{"formula": "OH-terminated amorphous SiO2 (4.1 OH nm⁻²)", "case": "reaction OH* + FC6H4NH2 → C6H5FN* + H2O, 1.45 nm² supercell, gas pressure 10 Pa", "xc": "transition-state theory on r²SCAN+rVV10", "remark": "this method missed its lab check on sticking probabilities; one patch of a glass that a learned potential made; the slab has a lower form", "log10 of the net rate per site in s⁻¹ at 150 °C, ignoring competing reactions": -7.5, "log10 of the net rate per site in s⁻¹ at 250 °C, ignoring competing reactions": -6.3, "log10 of the net rate per site in s⁻¹ at 350 °C, ignoring competing reactions": -5.6, "log10 of the net rate per site in s⁻¹ at 450 °C, ignoring competing reactions": -5.0}